DFT results

| crystal | symmetry | system | functional | remark | result |
|---|---|---|---|---|---|
| monoclinic gallium(III) oxide | - | W_{Ga} defect, charge +2, spin 1/2, on the Ga site with 6 O at a mean 2.00 Å, about Cs symmetry, nucleus: Ga with 4 O at 1.82 to 1.91 Å, 3.51 Å from the atom with the most spin, mean of 2 alike | HSE06 | - | CQ(⁶⁹Ga) 25.6 MHz; EFG asymmetry (Vxx − Vyy)/Vzz 0.24; spin density integrated over the atom's Voronoi cell 0.001 electrons; integrated s spin density inside the atomic PAW sphere 0.001 electrons; net p-electron spin within the atom's projector augmented-wave sphere 0.001 electrons |
| the aqueous cleavage of the Si-H bond of Si(OSiH3)3-H (a cluster model of silicon's native oxide) by NH3 | - | 3 further explicit waters, etchant at 1 mol/L, associative path | LC-ωPBE-D3(BJ)/SMD//B3LYP-D4 | this method missed its lab check | Gibbs free energy of the reactant complex relative to the separated reactants at 25 °C 38.9 kJ/mol; Gibbs energy of the first transition state relative to the separated reactants (Si-N forms and Si-O forms, 25 °C) 90.5 kJ/mol; free energy ΔG of the reaction intermediate referenced to infinitely separated reactants (adduct, 25 °C) 69.4 kJ/mol; relative Gibbs free energy of transition state 2 at 25 °C (Si–H bond cleavage plus 3 H transfers, separated reactants = 0) 128.8 kJ/mol; Gibbs free energy of the product complex relative to the separated reactants at 25 °C -36.4 kJ/mol |
| gas-phase dissociative electron attachment e⁻ + B(NHMe)3 → B(NHMe)2⁻ + NHMe | - | - | r2SCAN-D4//ωB97X-D3(BJ) | not checked against measurements | thermochemical threshold at 0 K 4.68 eV |
| a free-standing (001) film of 6 cation layers cut from monoclinic (P21/c) HfO2 | - | 1×2 cell, bare | r2SCAN+rVV10 | not checked against measurements | effective CN in cation plane 1, numbered from the surface inward and averaged over both faces 4.9; effective CN in cation plane 2, numbered from the surface inward and averaged over both faces 6.5; effective CN in cation plane 3, numbered from the surface inward and averaged over both faces 6.7 |
| copper | Fm-3m, #225 | cleavage fracture on a (111) plane decorated with Mo_Cu substitutional defects, molybdenum sheet concentration 4.52/nm², equivalent to 1 in every 4 primitive planar cells, neutral supercell, split at an interlayer distance of 2.06 Å | r²SCAN | not checked against measurements | ideal work of separation to form two relaxed surfaces 3.15 J m⁻² |
| nickel monosilicide | Pnma, #62 | MnP-type, b < a < c, uniaxial tension along [011], all other stress components relaxed | PBEsol | not checked against measurements; the functionals may not fail in the same way; not well converged with the k-mesh, so an early peak may not be real | nominal tensile strain at the stress maximum 8.2 % |
| the gas-phase dissociative ionization e⁻ + H2CS → HCS⁺ + H + 2 e⁻ | - | - | PBE0-D3(BJ)//ωB97X-D3(BJ) | not checked against measurements | thermochemical threshold at 0 K 11.62 eV |
| e + SnF3Cl → F + SnF2Cl+ + 2e (dissociative ionization, gas phase) | - | - | r2SCAN-D4//ωB97X-D3(BJ) | not checked against measurements | thermochemical threshold at 0 K 14.11 eV |
| reaction TiCl4* + SiI3* → TiCl3* + SiClI3* on Si-terminated TiSi(210) (axes b < c < a) | - | - | r2SCAN+rVV10//rev-vdW-DF2 | the same calculation in rev-vdW-DF2 missed its lab check; an adsorbate has partly split; close to its periodic image, so may depend on the cell's size; only an estimate, as no saddle converged | energy barrier measured from the isolated adsorbed reactants 1.61 eV |
| HfO2:Ca (Pca2₁, 3.12% cation-site substitution, 1.56% of O sites vacant for charge balance) | - | (111)-oriented film at +1% biaxial strain, single Hf31CaO63 special quasirandom structure, lowest unconstrained polarization-switching path found for 32 formula units | r²SCAN | not checked against measurements | ΔEsw (switching barrier) 54.4 meV per formula unit |
| Si vacancy near the interface of SiO2 on Si(001) under 1.5% biaxial tension | - | 2.1 Å inside the Si as measured from interface 1, site with 4 bonds to Si, EF = 0 (VBM of Si), relative to elemental Si | HSE06 | one site in one model; the defect moves or rebonds away from this site; includes a wider rearrangement of the stack; a lower state of another sort isn't counted; not checked against measurements | defect formation energy in charge state -2 4.25 eV |
| amorphous 3:1:2 indium-gallium-zinc oxide | - | Zn atom (bonded to 3 O and 1 H; to 4 O without the defect; 1.92 Å from the defect) at an O vacancy holding two H (charge +2; as one H on metal and a hydroxyl; the missing O was bonded to 1 In, 1 Ga and 2 Zn; nearest metals Zn at 1.7 Å, Ga at 2.0 Å, Zn at 2.1 Å, In at 3.0 Å and Ga at 3.4 Å) | LAK on r2SCAN geometries | such values missed their lab check; a learned potential made the glass; includes a lasting rearrangement of the glass | ⁶⁷Zn quadrupole coupling C_Q (eQV_zz/h) 26.8 MHz |
| indium(III) phosphide | - | P_{i} defect, charge 0, spin 1/2, about Cs symmetry, nucleus: P with 4 In at 2.55 to 2.58 Å, 3.4 Å from the atom with the most spin, mean of 2 alike | PBEsol on HSE06 geometries | the isotropic part lacks core polarization; in a test radical the isotropic part was over 25% off the all-electron value | A_iso(³¹P) 89.9 MHz; ³¹P anisotropic hyperfine coupling constant b (A∥ = a + 2b) 6.88 MHz |
| 4H-SiC(0001), with one OH on each top Si atom | - | tetrakis(dimethylamido)hafnium adsorbed, 0.98 nm² cell, gas at 10 Pa | transition-state theory on ωB97M-V//r2SCAN+rVV10 | not checked against measurements; on the hexagonally stacked one of this polytype's two terraces | common logarithm of the fraction of sites occupied by the intact molecule at equilibrium at 250 °C, disregarding reactions -9.9 |
| native oxide of tungsten, modeled as amorphous WO3 with 4.1 OH per nm² | - | MoO2Cl2 adsorbed on a full inhibitor layer of bis(dimethylamino)dimethylsilane (bound by SiMe2(NMe2)2 + 2 H* → SiC4H13N* + C2H7N; 2.0 per nm²), in-plane cell area 1.46 nm², pressure of the gas 10 Pa | transition-state theory on rev-vdW-DF2//r2SCAN+rVV10 | not checked against measurements; one patch of a glass that a learned potential made; other bonds change too; with estimated vibrations | common logarithm of the fraction of sites occupied by the intact molecule at equilibrium at 400 °C, disregarding reactions -8.4 |
| InGaZnO4 quenched into the amorphous state at 3 K ps⁻¹ | - | O atom (bonded to 2 Ga and 1 Zn; 3.58 Å from the defect) at interstitial H (charge -1; as a hydroxyl; nearest metals Zn at 2.3 Å, Ga at 2.3 Å, In at 2.5 Å, Ga at 2.8 Å and In at 2.8 Å) | r²SCAN | not checked against measurements; a learned potential made the glass; it may ionize in a larger cell; metals trap two of the electrons, and in HSE06 such forms are almost never as stable as charge +1; without the cell's charged background, about 0.2 eV higher per unit of positive charge; with the core hole its sign may differ | initial-state chemical shift of the O 1s binding energy from its mean in the defect-free film 0.10 eV; O 1s binding energy shift in the initial-state approximation, relative to the same atom without the defect -0.07 eV |
| gaseous CuFCl | - | name: chlorofluorocopper | CCSD(T)//ωB97X-D3(BJ) | not checked against measurements | vertical EA 3.92 eV; electron affinity (adiabatic) 3.93 eV; vertical detachment energy of the anion 4.11 eV |
| SiN(C(CH3)(NCH3))(CH3) adsorbate on the Ru(10-15) slab | - | - | rev-vdW-DF2 | - | Bader net charge Q_ads 0.35 e; adsorption-induced work function shift Δφ for a surface area of 1.35 nm² per adsorbate -1.11 eV; ω_max of the adsorbate (harmonic) 3066 1/cm |
| Σ11 (113)[1-10] symmetric tilt grain boundary in CsCl-type NiAl | - | - | r²SCAN | not checked against measurements | W_sep 3.58 J m⁻² |
| w-AlN:B with B at 6.25% of cation sites | - | relaxed lattice parameters and positions (zero stress), one Al45B3N48 SQS, no configurational averaging | HSE06 | - | static relative permittivity εr normal to c at constant strain 8.00; c-axis static dielectric constant, strain-clamped 9.38 |
| the aqueous cleavage of the Ge-O bond of Ge(GeH3)3-OH (a cluster model of germanium) by F⁻ | - | 3 further explicit waters, etchant at 1 mol/L, associative path | PBE0-D3(BJ)/SMD//B3LYP-D4 | this method missed its lab check; no saddle was found, so a constrained structure stands in for it | ΔG‡(TS1) vs. separated reactants (Ge–F formation, 25 °C) 67.2 kJ/mol |
| dried amorphous SiO2, with strained, exposed Si and 1.4 free OH per nm² | - | reaction [C6H6N]* + Ru(tmm)(CO)3 → [C6H6N]Ru(tmm)(CO)2* + CO (Ru(tmm)(CO)3 = tricarbonyl(trimethylenemethane)ruthenium) at a full inhibitor layer of aniline (bound by aniline → C6H6N* + H*; 1.4 per nm²), less one molecule per cell,, 1.45 nm² cell, gas at 10 Pa | transition-state theory on ωB97M-V//r2SCAN+rVV10 | not checked against measurements; an unconfirmed saddle; one patch of a glass that a learned potential made; the separated products may be too high; the slab has a lower form; with estimated vibrations | log10(net TOF / s⁻¹) at 150 °C, without competing reactions -15.9; log10(net TOF / s⁻¹) at 250 °C, without competing reactions -13.1; log10(net TOF / s⁻¹) at 350 °C, without competing reactions -11.1 |
| the gas-phase dissociation LaBr2(NH2) → LaBr(NH2) + Br | - | - | CCSD(T)//ωB97X-D3(BJ) | not checked against measurements | 0 K bond dissociation energy 4.72 eV |
| gas-phase reaction Si(OtBu)4 + NH3 → Si(NH2)(OtBu)3 + tBuOH | - | - | ωB97M(2)//PBE0-D3(BJ) | not checked against measurements | reaction enthalpy at 298 K 58.6 kJ/mol |